Simulation summary

1. Pt2Ag8Au (C2/m, no. 12): DFT (r2SCAN) Vzz at the Pt nucleus 4.63 ×10²¹ V/m², asymmetry parameter η of the Pt EFG tensor 0.01, Vzz at the Au nucleus 1.75 ×10²¹ V/m², asymmetry parameter η of the Au EFG tensor 0.47, absolute value of the nuclear quadrupole coupling constant of gold 23.1 MHz, highest zero-field quadrupole resonance frequency of the Au nuclei 12.0 MHz
2. YMgAu2 (P4/mmm): DFT (r2SCAN) Vzz at the Au nucleus -6.17 ×10²¹ V/m², asymmetry parameter η of the Au EFG tensor 0.00, absolute value of the nuclear quadrupole coupling constant of gold 81.7 MHz, highest zero-field quadrupole resonance frequency of the Au nuclei 40.8 MHz
3. EuIrGe3 (I4mm): DFT (r2SCAN) Vzz at the Ir nucleus -4.43 ×10²¹ V/m², asymmetry parameter η of the Ir EFG tensor 0.03
4. RbBiHgTe3 (Cmcm, no. 63): r²SCAN+rVV10 Vzz at the Hg nucleus -12.2 ×10²¹ V/m², asymmetry parameter η of the Hg EFG tensor 0.80, absolute value of the nuclear quadrupole coupling constant of mercury 114 MHz, highest zero-field quadrupole resonance frequency of the Hg nuclei 62.7 MHz
5. Mg2Pd2Pt4B (I4/mmm, no. 139): DFT (r2SCAN) Vzz at the Pd nucleus -1.99 ×10²¹ V/m²
6. HfNiAu (I4mm): DFT (r2SCAN) Vzz at the Hf nucleus 2.33 ×10²¹ V/m², asymmetry parameter η of the Hf EFG tensor 0.00, absolute value of the nuclear quadrupole coupling constant of hafnium 190 MHz, highest zero-field quadrupole resonance frequency of the Hf nuclei 40.7 MHz
7. Pd2Pt2Cu (R-3m, no. 166): DFT (r2SCAN) Vzz at the Pd nucleus -0.19 ×10²¹ V/m², absolute value of the nuclear quadrupole coupling constant of palladium 2.97 MHz, highest zero-field quadrupole resonance frequency of the Pd nuclei 0.890 MHz, Vzz at the Pt nucleus -2.80 ×10²¹ V/m², asymmetry parameter η of the Pt EFG tensor 0.00
8. Ni8Ir2Ge (C2/m, no. 12): DFT (r2SCAN) Vzz at the Ir nucleus 2.97 ×10²¹ V/m², asymmetry parameter η of the Ir EFG tensor 0.79, absolute value of the nuclear quadrupole coupling constant of iridium 58.6 MHz, highest zero-field quadrupole resonance frequency of the Ir nuclei 32.2 MHz
9. Sc2RuAu (P4/mmm, no. 123): DFT (r2SCAN) Vzz at the Au nucleus 8.72 ×10²¹ V/m², asymmetry parameter η of the Au EFG tensor 0.00, absolute value of the nuclear quadrupole coupling constant of gold 115 MHz, highest zero-field quadrupole resonance frequency of the Au nuclei 57.7 MHz
10. MgHfPt (P4/nmm, no. 129): DFT (r2SCAN) Vzz at the Hf nucleus 5.15 ×10²¹ V/m²
11. Co2Ni4Pt3 (C2/m, no. 12): DFT (r2SCAN) Vzz at the Co nucleus -2.75 ×10²¹ V/m², asymmetry parameter η of the Co EFG tensor 0.50, absolute value of the nuclear quadrupole coupling constant of cobalt 28.0 MHz, highest zero-field quadrupole resonance frequency of the Co nuclei 5.84 MHz
12. LaAgAuGe2 (I-4m2, no. 119): DFT (r2SCAN) Vzz at the Au nucleus -8.58 ×10²¹ V/m², asymmetry parameter η of the Au EFG tensor 0.00, absolute value of the nuclear quadrupole coupling constant of gold 113 MHz, highest zero-field quadrupole resonance frequency of the Au nuclei 56.7 MHz
13. La3FeAl3Si2 (P-62m): DFT (r2SCAN) Vzz at the Al nucleus -2.19 ×10²¹ V/m², asymmetry parameter η of the Al EFG tensor 0.10, absolute value of the nuclear quadrupole coupling constant of aluminum 7.76 MHz, highest zero-field quadrupole resonance frequency of the Al nuclei 2.32 MHz, Vzz at the Si nucleus -4.63 ×10²¹ V/m², asymmetry parameter η of the Si EFG tensor 0.03
14. Ag2HgIrF8 (P2/m, no. 10): DFT (r2SCAN) Vzz at the Ir nucleus -41.0 ×10²¹ V/m², asymmetry parameter η of the Ir EFG tensor 0.28, absolute value of the nuclear quadrupole coupling constant of iridium 808 MHz, highest zero-field quadrupole resonance frequency of the Ir nuclei 409 MHz
15. V4Rh5Pt4 (I4/m, no. 87): DFT (r2SCAN) Vzz at the Pt nucleus -6.14 ×10²¹ V/m², asymmetry parameter η of the Pt EFG tensor 0.75
16. Y5Pd4Au (P4/mmm): DFT (r2SCAN) Vzz at the Au nucleus -0.59 ×10²¹ V/m², asymmetry parameter η of the Au EFG tensor 0.00, absolute value of the nuclear quadrupole coupling constant of gold 7.80 MHz, highest zero-field quadrupole resonance frequency of the Au nuclei 3.90 MHz
17. Tl2HgI2Br2 (Ama2, no. 40): r²SCAN+rVV10 Vzz at the Hg nucleus -11.4 ×10²¹ V/m², asymmetry parameter η of the Hg EFG tensor 0.46, absolute value of the nuclear quadrupole coupling constant of mercury 106 MHz, highest zero-field quadrupole resonance frequency of the Hg nuclei 55.0 MHz
18. NaAu2F7 (C2/c): DFT (r2SCAN) Vzz at the Au nucleus -22.3 ×10²¹ V/m², asymmetry parameter η of the Au EFG tensor 0.64
19. La8Rh5Ir (I-4, no. 82): DFT (r2SCAN) Vzz at the Ir nucleus -29.9 ×10²¹ V/m², asymmetry parameter η of the Ir EFG tensor 0.00, absolute value of the nuclear quadrupole coupling constant of iridium 590 MHz, highest zero-field quadrupole resonance frequency of the Ir nuclei 295 MHz
20. Y3PtAl5 (P-62m): DFT (r2SCAN) Vzz at the Pt nucleus -4.37 ×10²¹ V/m², asymmetry parameter η of the Pt EFG tensor 0.00
21. RhPdPtSb (P4/nmm, no. 129): DFT (r2SCAN) Vzz at the Pt nucleus 10.9 ×10²¹ V/m², asymmetry parameter η of the Pt EFG tensor 0.00
22. Mg2IrZn3 (R-3m, no. 166): DFT (r2SCAN) Vzz at the Ir nucleus -7.31 ×10²¹ V/m², asymmetry parameter η of the Ir EFG tensor 0.00
23. CaLaNi6Pt2B2 (P6/mmm, no. 191): DFT (r2SCAN) Vzz at the Pt nucleus -9.95 ×10²¹ V/m², asymmetry parameter η of the Pt EFG tensor 0.00
24. MoFe2Pt (I-4m2): DFT (r2SCAN) Vzz at the Mo nucleus 0.95 ×10²¹ V/m², absolute value of the nuclear quadrupole coupling constant of molybdenum 0.506 MHz, highest zero-field quadrupole resonance frequency of the Mo nuclei 0.152 MHz, Vzz at the Pt nucleus -7.18 ×10²¹ V/m², asymmetry parameter η of the Pt EFG tensor 0.00